DFT results

[r2SCAN+rVV10] Tl2MgSnTe4 (I-42m), (110) surface (remark: may be polar): surface energy = 0.57 J/m2
[r2SCAN+rVV10] Na2CdSnS4 (sodium cadmium tin sulfide) (Pmn2_1, orthorhombic), (110) slab: surface energy = 0.33 J/m2
[DFT-r2SCAN] beta-tungsten disilicide(0001) surface: surface energy = 2.03 J/m2
[DFT-r2SCAN] Al2Cu2LaO10Sr3(101) surface (P2_1, monoclinic): surface energy = 1.16 J/m2
[DFT-r2SCAN] Mg5Hf9N14 (C2/m), (171) surface: surface energy = 1.44 J/m2
[DFT-r2SCAN] Ir3InB (iridium indium boride) (Pm-3m, cubic), (110) slab: surface energy = 1.91 J/m2
[r2SCAN+rVV10] ScIn5O8 (scandium indium oxide) (R-3m, rhombohedral), (0001) slab (remark: perhaps lowered by a distortion): surface energy = 1.02 J/m2
[r2SCAN+rVV10] Br5Ge2Li(111) surface (Cm, monoclinic): surface energy = 0.17 J/m2
[DFT-r2SCAN] Fe8OsBe6Si9 (iron osmium beryllium silicide) (Cmmm, orthorhombic), (010) slab, non-spin-polarized: surface energy = 2.01 J/m2
[r2SCAN+rVV10] Cs2F6KSb(001) surface (I4/m, tetragonal): surface energy = 0.14 J/m2
[DFT-r2SCAN] intermetallic Rh3Sn2Bi(0001) surface (P-62m, hexagonal): surface energy = 1.21 J/m2
[r2SCAN+D4] BrSbTe(102) surface (Pnma, orthorhombic): surface energy = 0.22 J/m2
[DFT-r2SCAN] Pb2CdS3 (lead cadmium sulfide) (P-3m1, trigonal), (01-13) slab: surface energy = 0.34 J/m2
[DFT-r2SCAN] CdCu2GeS2Te2(001) surface (C2, monoclinic): surface energy = 0.40 J/m2
[DFT-r2SCAN] intermetallic LiPd2Be15(0001) surface (R-3m, rhombohedral): surface energy = 2.08 J/m2
[DFT-r2SCAN] Ni2HgCd (Fdd2), (331) surface: surface energy = 1.06 J/m2